zinc-blende GeSi (space group F-43m), ordered model; r2SCAN + 3- and 4-phonon and isotope scattering (remark: not checked against measurements; the real, disordered material conducts heat much less well); mean phonon scattering rate at 300 K (0.5 THz) 0.83 ns⁻¹; mean phonon scattering rate at 300 K (1 THz) 1.7 ns⁻¹; mean phonon scattering rate at 300 K (1.5 THz) 2.9 ns⁻¹; mean phonon scattering rate at 300 K (2 THz) 4.0 ns⁻¹; mean phonon scattering rate at 300 K (3 THz) 23 ns⁻¹; mean phonon scattering rate at 300 K (4 THz) 33 ns⁻¹
cubic BAs (space group F-43m); PBEsol (partly with r2SCAN force constants) + 3- and 4-phonon and isotope scattering (remark: not checked against measurements); mean phonon scattering rate at 300 K (1.5 THz) 3.7 ns⁻¹; mean phonon scattering rate at 300 K (2 THz) 7.9 ns⁻¹; mean phonon scattering rate at 300 K (3 THz) 6.9 ns⁻¹; mean phonon scattering rate at 300 K (4 THz) 5.0 ns⁻¹; mean phonon scattering rate at 300 K (6 THz) 4.0 ns⁻¹; mean phonon scattering rate at 300 K (8 THz) 11 ns⁻¹
zinc-blende ZnSe (space group F-43m); PBEsol (partly with r2SCAN force constants) + 3- and 4-phonon and isotope scattering (remark: not checked against measurements); mean phonon scattering rate at 300 K (0.5 THz) 4.1 ns⁻¹; mean phonon scattering rate at 300 K (1 THz) 7.9 ns⁻¹; mean phonon scattering rate at 300 K (1.5 THz) 43 ns⁻¹; mean phonon scattering rate at 300 K (2 THz) 100 ns⁻¹; mean phonon scattering rate at 300 K (3 THz) 110 ns⁻¹
baddeleyite (ZrO2); HSE06 (partly with r2SCAN force constants) + 3- and 4-phonon and isotope scattering (remark: not checked against measurements; the host's anharmonic force constants fit less well than usual); mean phonon scattering rate at 300 K (1.5 THz) 48 ns⁻¹; mean phonon scattering rate at 300 K (2 THz) 80 ns⁻¹; mean phonon scattering rate at 300 K (3 THz) 150 ns⁻¹; mean phonon scattering rate at 300 K (4 THz) 260 ns⁻¹; mean phonon scattering rate at 300 K (6 THz) 470 ns⁻¹; mean phonon scattering rate at 300 K (8 THz) 670 ns⁻¹
GaSb; r2SCAN + 3- and 4-phonon and isotope scattering (remark: not checked against measurements); mean phonon scattering rate at 300 K (0.5 THz) 1.7 ns⁻¹; mean phonon scattering rate at 300 K (1 THz) 2.4 ns⁻¹; mean phonon scattering rate at 300 K (1.5 THz) 16 ns⁻¹; mean phonon scattering rate at 300 K (2 THz) 44 ns⁻¹; mean phonon scattering rate at 300 K (3 THz) 49 ns⁻¹
GaAs; r2SCAN + 3- and 4-phonon and isotope scattering (remark: not checked against measurements); mean phonon scattering rate at 300 K (0.5 THz) 2.0 ns⁻¹; mean phonon scattering rate at 300 K (1 THz) 4.7 ns⁻¹; mean phonon scattering rate at 300 K (1.5 THz) 8.9 ns⁻¹; mean phonon scattering rate at 300 K (2 THz) 30 ns⁻¹; mean phonon scattering rate at 300 K (3 THz) 49 ns⁻¹; mean phonon scattering rate at 300 K (4 THz) 85 ns⁻¹
zinc-blende BN; r2SCAN + 3- and 4-phonon and isotope scattering (remark: not checked against measurements); mean phonon scattering rate at 300 K (3 THz) 6.3 ns⁻¹; mean phonon scattering rate at 300 K (4 THz) 8.9 ns⁻¹; mean phonon scattering rate at 300 K (6 THz) 20 ns⁻¹; mean phonon scattering rate at 300 K (8 THz) 28 ns⁻¹; mean phonon scattering rate at 300 K (12 THz) 39 ns⁻¹; mean phonon scattering rate at 300 K (16 THz) 69 ns⁻¹
ZnTe (space group F-43m); PBEsol (partly with r2SCAN force constants) + 3- and 4-phonon and isotope scattering (remark: not checked against measurements); mean phonon scattering rate at 300 K (0.5 THz) 3.6 ns⁻¹; mean phonon scattering rate at 300 K (1 THz) 6.0 ns⁻¹; mean phonon scattering rate at 300 K (1.5 THz) 62 ns⁻¹; mean phonon scattering rate at 300 K (2 THz) 82 ns⁻¹
cubic diamond (C); r2SCAN + 3- and 4-phonon and isotope scattering (remark: not checked against measurements); mean phonon scattering rate at 300 K (4 THz) 4.6 ns⁻¹; mean phonon scattering rate at 300 K (6 THz) 8.8 ns⁻¹; mean phonon scattering rate at 300 K (8 THz) 13 ns⁻¹; mean phonon scattering rate at 300 K (12 THz) 19 ns⁻¹; mean phonon scattering rate at 300 K (16 THz) 21 ns⁻¹; mean phonon scattering rate at 300 K (24 THz) 40 ns⁻¹
AlSb; r2SCAN + 3- and 4-phonon and isotope scattering (remark: not checked against measurements); mean phonon scattering rate at 300 K (0.5 THz) 1.6 ns⁻¹; mean phonon scattering rate at 300 K (1 THz) 2.7 ns⁻¹; mean phonon scattering rate at 300 K (1.5 THz) 8.6 ns⁻¹; mean phonon scattering rate at 300 K (2 THz) 19 ns⁻¹; mean phonon scattering rate at 300 K (3 THz) 14 ns⁻¹